According to LAK on r2SCAN geometries, a Zn atom (bonded to 4 O; 3.72 Å from the defect) at interstitial H (charge -1; as a hydroxyl; nearest metals Zn at 2.4 Å, Ga at 2.5 Å, Ga at 2.5 Å, In at 2.7 Å and Zn at 3.2 Å) in a-InGaZnO4 (remark: such values missed their lab check; a learned potential made the glass; metals trap two of the electrons, and in HSE06 such forms are almost never as stable as charge +1; includes a lasting rearrangement of the glass) has a ⁶⁷Zn quadrupolar coupling constant C_Q of 16.6 MHz.